Calculated properties

An In atom (bonded to 5 O; 3.74 Å from the defect) at interstitial H (charge -1; as H on metal; nearest metals Zn at 1.7 Å, In at 1.8 Å, Ga at 2.8 Å, In at 3.3 Å and In at 3.4 Å) in amorphous indium gallium zinc oxide with an atomic ratio of In:Ga:Zn = 4:1:1 was studied in LAK on r2SCAN geometries (remark: such values missed their lab check, which had only other elements; a learned potential made the glass; usually not the lowest form at this charge), where its QCC C_Q for In-115 equals 119 MHz. Within DFT (r2SCAN), an In atom (bonded to 6 O; 2.51 Å from the defect) at an O vacancy with one H 4.1 Å away (charge -1; as H on metal; the missing O was bonded to 2 In and 2 Zn; the metals nearest to the vacant site are Zn at 1.6 Å, In at 1.8 Å, In at 2.5 Å, In at 3.1 Å and Zn at 3.3 Å) in amorphous indium-zinc oxide (1:1 In:Zn) (remark: such values missed their lab check, which had only other elements; a learned potential made the glass; metals trap two of the electrons, and in HSE06 such forms are almost never as stable as charge +1) is found to have a QCC C_Q for In-115 of 118 MHz and a quadrupole asymmetry parameter η of 0.31. An In atom (bonded to 6 O at 2.08 to 2.41 Å) (the lower in coupling of 2 such) in amorphous indium-zinc oxide (2:1 In:Zn) (defect-free, quenched sample 7) was studied in HSE06 on r2SCAN geometries (remark: such values missed their lab check, which had only other elements; a learned potential made the glass), where its QCC C_Q for In-115 equals -346 MHz. An In atom (bonded to 6 O; 3.99 Å from the defect) at an O vacancy with one H 2.1 Å away (charge -1; as H on metal; the missing O was bonded to 1 In and 3 Zn; the metals nearest to the vacant site are Zn at 1.6 Å, Zn at 1.9 Å, In at 2.0 Å, Zn at 2.7 Å and Zn at 3.3 Å) in amorphous indium gallium zinc oxide with an atomic ratio of In:Ga:Zn = 3:1:1 was studied in HSE06 on r2SCAN geometries (remark: such values missed their lab check, which had only other elements; a learned potential made the glass; it may ionize in a larger cell; metals trap two of the electrons, and in HSE06 such forms are almost never as stable as charge +1), where its QCC C_Q for In-115 equals 146 MHz. Within DFT (r2SCAN), an In atom (bonded to 5 O; to 6 O without the defect; 2.52 Å from the defect) at an O vacancy (charge +2; the missing O was bonded to 3 In and 1 Zn; nearest metals Zn at 2.1 Å, In at 2.4 Å, In at 2.5 Å, In at 2.6 Å and In at 3.1 Å) in amorphous In-Zn oxide (In:Zn = 5:1) (remark: such values missed their lab check, which had only other elements; a learned potential made the glass) is found to have a QCC C_Q for In-115 of 247 MHz and a quadrupole asymmetry parameter η of 0.76. An In atom (bonded to 5 O; 3.67 Å from the defect) at interstitial H (charge +1; as a hydroxyl; nearest metals In at 2.5 Å, Zn at 2.5 Å, Zn at 2.8 Å, In at 2.9 Å and In at 3.0 Å) in amorphous indium gallium zinc oxide with an atomic ratio of In:Ga:Zn = 3:2:1 was studied in LAK on r2SCAN geometries (remark: such values missed their lab check, which had only other elements; a learned potential made the glass), where its QCC C_Q for In-115 equals -229 MHz. Within HSE06 on r2SCAN geometries, an In atom (bonded to 6 O at 2.05 to 2.31 Å) in amorphous indium-gallium oxide (3:1 In:Ga) (defect-free, quenched sample 7) (remark: such values missed their lab check, which had only other elements; a learned potential made the glass) is found to have a QCC C_Q for In-115 of 274 MHz. An In atom (bonded to 6 O; to 4 O without the defect; 2.59 Å from the defect) at interstitial H (charge +1; as a hydroxyl; nearest metals Zn at 2.3 Å, Zn at 2.5 Å, In at 2.6 Å, In at 2.9 Å and Zn at 2.9 Å) in amorphous indium-zinc oxide (1:3 In:Zn) was studied in HSE06 on r2SCAN geometries (remark: such values missed their lab check, which had only other elements; a learned potential made the glass; includes a lasting rearrangement of the glass), where its QCC C_Q for In-115 equals -250 MHz. Within HSE06 on r2SCAN geometries, an In atom (bonded to 6 O at 2.11 to 2.34 Å) in amorphous indium gallium zinc oxide with an atomic ratio of In:Ga:Zn = 5:1:6 (defect-free, quenched sample 5) (remark: such values missed their lab check, which had only other elements; a learned potential made the glass) is found to have a QCC C_Q for In-115 of 196 MHz. Within HSE06 on r2SCAN geometries, an In atom (bonded to 5 O; 2.66 Å from the defect) at interstitial H (charge -1; as a hydroxyl; nearest metals Ga at 2.6 Å, In at 2.7 Å, Ga at 2.8 Å, Ga at 2.9 Å and Ga at 3.2 Å) in amorphous indium-gallium oxide (1:5 In:Ga) (remark: such values missed their lab check, which had only other elements; a learned potential made the glass; metals trap two of the electrons, and in HSE06 such forms are almost never as stable as charge +1; includes a lasting rearrangement of the glass) is found to have a QCC C_Q for In-115 of -355 MHz. An In atom (bonded to 6 O at 2.01 to 2.59 Å) in amorphous In-Ga oxide (In:Ga = 1:2) (defect-free, quenched sample 3) was studied in HSE06 on r2SCAN geometries (remark: such values missed their lab check, which had only other elements; a learned potential made the glass; the sign means little, as η is near 1), where its QCC C_Q for In-115 equals -242 MHz. An In atom (with a share of the trapped electrons; neighbours O at 2.17, 2.21, 2.28, 2.29 and 2.33 Å; nearest metal In at 2.84 Å; 3.04 Å from the defect) at interstitial H (charge -1; as a hydroxyl; nearest metals Zn at 2.5 Å, In at 2.7 Å, In at 2.8 Å, In at 3.0 Å and Zn at 3.1 Å) in amorphous indium gallium zinc oxide with an atomic ratio of In:Ga:Zn = 2:1:2 was studied in LAK on r2SCAN geometries (remark: such values missed their lab check, which had only other elements; a learned potential made the glass; metals trap two of the electrons, and in HSE06 such forms are almost never as stable as charge +1; includes a lasting rearrangement of the glass), where its QCC C_Q for In-115 equals -109 MHz and its quadrupole asymmetry parameter η equals 0.42. An In atom (bonded to 5 O; 3.09 Å from the defect) at interstitial H (charge -1; as H on metal; nearest metals In at 1.7 Å, In at 3.1 Å, In at 3.1 Å, In at 3.2 Å and In at 3.5 Å) in In2O3 (amorphous) was studied in LAK on r2SCAN geometries (remark: such values missed their lab check, which had only other elements; a learned potential made the glass; usually not the lowest form at this charge; includes a lasting rearrangement of the glass), where its QCC C_Q for In-115 equals -126 MHz. Within DFT (r2SCAN), an In atom (bonded to 6 O at 2.06 to 2.64 Å) in amorphous indium-gallium oxide (2:1 In:Ga) (defect-free, quenched sample 7) (remark: such values missed their lab check, which had only other elements; a learned potential made the glass) is found to have a QCC C_Q for In-115 of 238 MHz and a quadrupole asymmetry parameter η of 0.59. Within LAK on r2SCAN geometries, an In atom (bonded to 6 O; 3.84 Å from the defect) at an O vacancy with one H 2.9 Å away (charge -1; as H on metal; the missing O was bonded to 2 In and 2 Ga; the metals nearest to the vacant site are Zn at 0.9 Å, In at 2.2 Å, In at 2.4 Å, Ga at 2.6 Å and Zn at 3.4 Å) in amorphous indium gallium zinc oxide with an atomic ratio of In:Ga:Zn = 2:3:1 (remark: such values missed their lab check, which had only other elements; a learned potential made the glass; metals trap two of the electrons, and in HSE06 such forms are almost never as stable as charge +1) is found to have a QCC C_Q for In-115 of -257 MHz. Within HSE06 on r2SCAN geometries, an In atom (bonded to 5 O; 2.26 Å from the defect) at an O vacancy with one H 3.6 Å away (charge -1; as H on metal; the missing O was bonded to 3 In and 1 Zn; the metals nearest to the vacant site are In at 1.7 Å, In at 2.0 Å, In at 2.3 Å, In at 3.5 Å and In at 3.9 Å) in amorphous indium gallium zinc oxide with an atomic ratio of In:Ga:Zn = 10:1:1 (remark: such values missed their lab check, which had only other elements; a learned potential made the glass; it may ionize in a larger cell; metals trap two of the electrons, and in HSE06 such forms are almost never as stable as charge +1) is found to have a QCC C_Q for In-115 of 311 MHz. An In atom (bonded to 5 O; 3.64 Å from the defect) at an O vacancy with one H 2.4 Å away (charge -1; as H on metal; the missing O was bonded to 1 In and 2 Ga; the metals nearest to the vacant site are Ga at 1.3 Å, In at 1.9 Å, Ga at 2.2 Å, Ga at 3.6 Å and In at 3.6 Å) in amorphous indium-gallium oxide (1:1 In:Ga) was studied in LAK on r2SCAN geometries (remark: such values missed their lab check, which had only other elements; a learned potential made the glass; metals trap two of the electrons, and in HSE06 such forms are almost never as stable as charge +1), where its QCC C_Q for In-115 equals -225 MHz. An In atom (bonded to 7 O at 2.07 to 2.44 Å) in amorphous indium gallium zinc oxide with an atomic ratio of In:Ga:Zn = 2:1:1 (defect-free, quenched sample 8) was studied in HSE06 on r2SCAN geometries (remark: such values missed their lab check, which had only other elements; a learned potential made the glass; the sign means little, as η is near 1), where its QCC C_Q for In-115 equals -268 MHz. Within DFT (r2SCAN), an In atom (bonded to 6 O at 2.12 to 2.31 Å) in amorphous indium gallium zinc oxide with an atomic ratio of In:Ga:Zn = 2:1:3 (defect-free, quenched sample 4) (remark: such values missed their lab check, which had only other elements; a learned potential made the glass; the sign means little, as η is near 1) is found to have a QCC C_Q for In-115 of 167 MHz and a quadrupole asymmetry parameter η of 0.91. Within LAK on r2SCAN geometries, an In atom (bonded to 6 O; 2.99 Å from the defect) at interstitial H (charge +1; as a hydroxyl; nearest metals Zn at 2.3 Å, In at 2.7 Å, Zn at 2.8 Å, In at 2.9 Å and Zn at 3.0 Å) in amorphous indium-zinc oxide (1:2 In:Zn) (remark: such values missed their lab check, which had only other elements; a learned potential made the glass; includes a lasting rearrangement of the glass) is found to have a QCC C_Q for In-115 of -286 MHz. An In atom (with a share of the trapped electrons; neighbours O at 2.17, 2.20, 2.25 and 2.36 Å; nearest metal Ga at 2.66 Å; 4.73 Å from the defect) at an O vacancy holding one H (charge -1; as H on metal; the missing O was bonded to 1 In, 1 Ga and 1 Zn; nearest metals Zn at 1.5 Å, In at 2.1 Å, Ga at 2.5 Å, Zn at 3.3 Å and Zn at 3.4 Å) in amorphous indium gallium zinc oxide with an atomic ratio of In:Ga:Zn = 5:1:3 was studied in DFT (r2SCAN) (remark: such values missed their lab check, which had only other elements; a learned potential made the glass; it may ionize in a larger cell; metals trap two of the electrons, and in HSE06 such forms are almost never as stable as charge +1; the sign means little, as η is near 1), where its QCC C_Q for In-115 equals -292 MHz and its quadrupole asymmetry parameter η equals 0.93.